{"formula": "RhCo4Ga5", "sg": "P4/mmm", "case": "neutral cobalt vacancy (VCo) (next to 6 Co and 8 Ga), 40-atom supercell", "xc": "r2SCAN meta-GGA", "remark": "doubtful", "net magnetic moment of the simulation cell (spin only) [Bohr magnetons]": 7.182}
{"formula": "BaRuSbO6", "sg": "P312", "case": "neutral copper interstitial (Cu(i)), 27-atom supercell", "xc": "rMS-RPBEl", "net magnetic moment of the simulation cell (spin only) [Bohr magnetons]": 8, "largest atomic spin magnetic moment [Bohr magnetons]": 1.612}
{"formula": "SrPdF6", "sg": "R-3", "case": "O substituting for F, 1 in 24", "xc": "r2SCAN meta-GGA", "net magnetic moment of the simulation cell (spin only) [Bohr magnetons]": 1, "largest atomic spin magnetic moment [Bohr magnetons]": 0.722}
{"formula": "ZrS2Br2", "case": "Sb substituting for S (site 1 of 2) in a sheet, 25% Sb", "xc": "WC", "net magnetic moment of the simulation cell (spin only) [Bohr magnetons]": 1, "largest atomic spin magnetic moment [Bohr magnetons]": 0.457}
{"formula": "CsLiMnTe2", "sg": "I-4m2", "case": "substitutional gallium impurity at the manganese site (GaMn), 1 of 5 replaced", "xc": "DFT (PBEsol)", "remark": "not the ground state", "net magnetic moment of the simulation cell (spin only) [Bohr magnetons]": 19, "largest atomic spin magnetic moment [Bohr magnetons]": 4.225}
{"formula": "Al4B3P3As4", "sg": "R3m", "case": "neutral arsenic vacancy (VAs) (site 3 of 4), 56-atom supercell", "xc": "BEEF-vdW", "net magnetic moment of the simulation cell (spin only) [Bohr magnetons]": 1, "largest atomic spin magnetic moment [Bohr magnetons]": 0.267}
{"formula": "Ca2Mg2CuP3", "sg": "P63/mmc", "case": "neutral calcium vacancy (VCa), 48-atom supercell", "xc": "r2SCAN meta-GGA", "remark": "doubtful", "net magnetic moment of the simulation cell (spin only) [Bohr magnetons]": 0.472, "largest atomic spin magnetic moment [Bohr magnetons]": 0.039}
{"formula": "CoSb2O3Br2", "case": "substitutional chlorine impurity at the oxygen site (ClO) (site 2 of 2) in a sheet, 1 of 12 replaced", "xc": "r2SCAN+rVV10", "remark": "not the ground state", "net magnetic moment of the simulation cell (spin only) [Bohr magnetons]": 11, "largest atomic spin magnetic moment [Bohr magnetons]": 2.528}
{"formula": "CsUZrTe5", "sg": "Pmma", "case": "neutral Cs vacancy, 32-atom cell", "xc": "HSE06 hybrid DFT", "remark": "doubtful: the k-mesh, or the interpolation on it, may be too coarse", "net magnetic moment of the simulation cell (spin only) [Bohr magnetons]": 7.995, "largest atomic spin magnetic moment [Bohr magnetons]": 2.057}
{"formula": "YTlGeBr6", "sg": "P312", "case": "neutral bromine self-interstitial (Br(i)), 27-atom supercell", "xc": "r2SCAN meta-GGA", "net magnetic moment of the simulation cell (spin only) [Bohr magnetons]": 1, "largest atomic spin magnetic moment [Bohr magnetons]": 0.231}
{"formula": "LiNbO3-type zinc metagermanate", "sg": "R3c", "case": "substitutional iron impurity at the germanium site (FeGe), 1 of 8 replaced", "xc": "r2SCAN meta-GGA", "net magnetic moment of the simulation cell (spin only) [Bohr magnetons]": 4, "largest atomic spin magnetic moment [Bohr magnetons]": 3.461}
{"formula": "cubic calcium metasilicate perovskite", "sg": "Pm-3m", "case": "substitutional gold impurity at the calcium site (AuCa), 1 of 8 replaced", "xc": "HSE06 hybrid DFT", "net magnetic moment of the simulation cell (spin only) [Bohr magnetons]": 1, "largest atomic spin magnetic moment [Bohr magnetons]": 0.571}
{"formula": "MgZn2S3", "sg": "P63mc", "case": "Cl substituting for S (next to 3 Mg and 1 Zn), 16.7% Cl", "xc": "vdW-DF2", "remark": "doubtful: the k-mesh, or the interpolation on it, may be too coarse", "net magnetic moment of the simulation cell (spin only) [Bohr magnetons]": 0.225, "largest atomic spin magnetic moment [Bohr magnetons]": 0.134}
{"formula": "Ba2CN2BrI", "sg": "Cm", "case": "neutral nitrogen antisite on the bromine site (NBr), 28-atom supercell", "xc": "r2SCAN+D3(BJ)-ATM", "remark": "doubtful: it relaxed to a cell whose proportions differ from the given one's by over 8%", "net magnetic moment of the simulation cell (spin only) [Bohr magnetons]": 2, "largest atomic spin magnetic moment [Bohr magnetons]": 1.798}
{"formula": "K4Na2AsBi", "sg": "P-6m2", "case": "substitutional selenium impurity at the arsenic site (SeAs), 1 of 4 replaced", "xc": "HSE06 hybrid DFT", "remark": "doubtful", "net magnetic moment of the simulation cell (spin only) [Bohr magnetons]": 1}
{"formula": "Y2VO5", "sg": "C2/c", "case": "substitutional nitrogen impurity at the oxygen site (N(O)) (site 2 of 5), 1 of 20 replaced", "xc": "DFT (PBEsol)", "net magnetic moment of the simulation cell (spin only) [Bohr magnetons]": 3, "largest atomic spin magnetic moment [Bohr magnetons]": 0.696}
{"formula": "Sc3InAl4N8", "sg": "Pm", "case": "O substituting for N (site 3 of 8), 4.17% O", "xc": "DFT-LDA", "remark": "doubtful", "net magnetic moment of the simulation cell (spin only) [Bohr magnetons]": 0.317, "largest atomic spin magnetic moment [Bohr magnetons]": 0.158}
{"formula": "delafossite cuprous ferrite", "sg": "R-3m", "case": "substitutional manganese impurity at the iron site (MnFe), 1 of 7 replaced", "xc": "HSE06 hybrid DFT", "net magnetic moment of the simulation cell (spin only) [Bohr magnetons]": 32, "largest atomic spin magnetic moment [Bohr magnetons]": 4.142}
{"formula": "6H-zinc(II) sulfide", "case": "substitutional scandium impurity at the zinc site (ScZn) (site 2 of 3), 1 of 18 replaced", "xc": "TASK", "net magnetic moment of the simulation cell (spin only) [Bohr magnetons]": 1.003, "largest atomic spin magnetic moment [Bohr magnetons]": 0.699}
{"formula": "tolovkite (IrSbS)", "case": "substitutional fluorine impurity at the sulfur site (FS), 1 of 8 replaced", "xc": "r2SCAN+D3(BJ)-ATM", "remark": "doubtful: the moment doesn't fit the electron count, so bands are partly filled on this k-mesh", "net magnetic moment of the simulation cell (spin only) [Bohr magnetons]": 0.557, "largest atomic spin magnetic moment [Bohr magnetons]": 0.109}
{"formula": "In3Ga3AlSb7", "sg": "Cm", "case": "neutral hydrogen interstitial (H(i)), 42-atom supercell", "xc": "HSE06 hybrid DFT", "remark": "doubtful", "net magnetic moment of the simulation cell (spin only) [Bohr magnetons]": 0.500, "largest atomic spin magnetic moment [Bohr magnetons]": 0.033}
{"formula": "RbSe", "sg": "P31m", "case": "substitutional bismuth impurity at the selenium site (BiSe) (site 2 of 2), 1 of 18 replaced", "xc": "LAK", "net magnetic moment of the simulation cell (spin only) [Bohr magnetons]": 1, "largest atomic spin magnetic moment [Bohr magnetons]": 0.310}
{"formula": "magnesium metavanadate (MgV2O6)", "sg": "C2/m", "case": "substitutional scandium impurity at the vanadium site (Sc(V)), 1 of 6 replaced", "xc": "DD-r2SCANH", "remark": "doubtful: the run may have ended in a false, metastable or unconverged electronic or spin state", "net magnetic moment of the simulation cell (spin only) [Bohr magnetons]": 2, "largest atomic spin magnetic moment [Bohr magnetons]": 0.975}
{"formula": "HgZnTe2", "sg": "P63mc", "case": "Ga substituting for Zn, 1 in 8", "xc": "DFT (PBEsol)", "remark": "doubtful", "net magnetic moment of the simulation cell (spin only) [Bohr magnetons]": 0.476, "largest atomic spin magnetic moment [Bohr magnetons]": 0.070}
{"formula": "copper metasilicate (CuSiO3)", "sg": "P21/m", "case": "substitutional tin impurity at the copper site (SnCu), 1 of 6 replaced", "xc": "r2SCAN+rVV10", "remark": "not the ground state", "net magnetic moment of the simulation cell (spin only) [Bohr magnetons]": 3, "largest atomic spin magnetic moment [Bohr magnetons]": 0.520}
{"formula": "CsRb2YI6", "sg": "R3", "case": "substitutional selenium impurity at the iodine site (SeI) (site 1 of 2), 1 of 18 replaced", "xc": "MS-B86bl", "net magnetic moment of the simulation cell (spin only) [Bohr magnetons]": 1, "largest atomic spin magnetic moment [Bohr magnetons]": 0.420}
{"formula": "In5GaSe4S2", "sg": "P3m1", "case": "substitutional phosphorus impurity at the sulfur site (PS) (site 2 of 2), 1 of 6 replaced", "xc": "rVV10", "remark": "doubtful", "net magnetic moment of the simulation cell (spin only) [Bohr magnetons]": 0.250, "largest atomic spin magnetic moment [Bohr magnetons]": 0.076}
{"formula": "Mg2PbMnO6", "sg": "R3", "case": "neutral magnesium vacancy (VMg) (site 2 of 2), 40-atom supercell", "xc": "r2SCAN+rVV10", "net magnetic moment of the simulation cell (spin only) [Bohr magnetons]": 10, "largest atomic spin magnetic moment [Bohr magnetons]": 2.579}
{"formula": "Ag2Ga2STe3", "sg": "C2", "case": "substitutional phosphorus impurity at the tellurium site (PTe) (site 1 of 2), 1 of 12 replaced", "xc": "DFT (PBEsol)", "remark": "doubtful: the moment doesn't fit the electron count, so bands are partly filled on this k-mesh", "net magnetic moment of the simulation cell (spin only) [Bohr magnetons]": 0.778, "largest atomic spin magnetic moment [Bohr magnetons]": 0.159}
{"formula": "InAl5As3Sb3", "sg": "P3m1", "case": "neutral aluminum antisite on the antimony site (AlSb) (site 3 of 3), 36-atom supercell", "xc": "r2SCAN meta-GGA", "remark": "doubtful: the moment doesn't fit the electron count, so bands are partly filled on this k-mesh", "net magnetic moment of the simulation cell (spin only) [Bohr magnetons]": 0.667, "largest atomic spin magnetic moment [Bohr magnetons]": 0.057}
{"formula": "MgLaNO", "sg": "Pca21", "case": "substitutional antimony impurity at the magnesium site (SbMg), 1 of 8 replaced", "xc": "AM05", "remark": "doubtful: the moment doesn't fit the electron count, so bands are partly filled on this k-mesh", "net magnetic moment of the simulation cell (spin only) [Bohr magnetons]": 0.817, "largest atomic spin magnetic moment [Bohr magnetons]": 0.251}
{"formula": "BiSAt", "sg": "P21/m", "case": "substitutional tellurium impurity at the astatine site (TeAt), 1 of 8 replaced", "xc": "rVV10", "remark": "doubtful: the moment doesn't fit the electron count, so bands are partly filled on this k-mesh", "net magnetic moment of the simulation cell (spin only) [Bohr magnetons]": 0.629, "largest atomic spin magnetic moment [Bohr magnetons]": 0.189}